formula & symmetry & case & functional & density of states within about 0.4 eV of the Fermi level [states/eV per atom] \\
\hline
trigonal Al$_{2}$Mg & P$\bar{3}$m1 & V$_{\mathrm{Mg}}^{0}$, 27-atom supercell & DFT (r2SCAN) & 0.361 \\
alpha-moly disilicide & - & - & DFT-PBEsol & 0.123 \\